Simulation summary

PBE run on GaAl2N2P [P2_1], +3% axial strain along [100] at fixed cross-section finished: me* = 0.22 mₑ
PET-MAD-S 1.6 (machine-learned potential) run on rocksalt cesium fluoride, biaxial ε∥ = +4.5%, (001) plane finished: strain-induced change in total energy = 15.74 meV atom⁻¹, half-trace of the in-plane stress tensor (compression negative) = 1.800 GPa